DFT results

hydroxylated α-Al₂O₃(0001) (15.3 bridging OH nm⁻²), reaction O-H* + SiMe4 → O-SiMe3* + CH4 (first ligand exchange), 1.37 nm² cell / rev-vdW-DF2//r2SCAN+rVV10 (remark: not checked against measurements) / reactant Ead (negative for exothermic adsorption): -0.40 eV / reaction energy from separated reactants to separated products: 0.40 eV / net energy change from isolated reactants to isolated products at the most favorable site examined: -1.08 eV / net energy change for adsorption plus surface reaction, starting from separated reactants and excluding product desorption: 0.20 eV / desorption energy of the gas-phase product: 0.21 eV
amorphous InGaO_x (In/Ga = 1/5), O atom (neighbours Ga at 1.86 Å (which has 5 O), Ga at 1.89 Å (5 O), Ga at 1.91 Å (4 O)), defect-free, quenched sample 6, 1 eV broadening, energy scale calibrated to ZnO's measured peak / r2SCAN with a full core hole (remark: such values missed their lab check; a learned potential made the glass) / photon energy at which the O K-edge absorption cross section first reaches 0.25 Mb: 532.94 eV / E_centroid (O K-edge XAS, 528–548 eV): 538.74 eV / O K-edge XAS peak position (1st of 3 peaks): 534.9 eV / position of the 2nd of 3 oxygen K-edge absorption peaks: 539.9 eV / energy of the 3rd of 3 absorption maxima at the oxygen K edge: 545.2 eV